With PBEsol, we obtain for the tetragonal Ni6RhW(100) surface [#139] (7.3 Å thick) a surface energy of 2.7 J m-2.
Calculations on the monoclinic Mn2SrF6(010) surface [#12] (8.1 Å thick) with HSE06 (remark: not the ground state) yield a surface energy of 0.4 J m-2.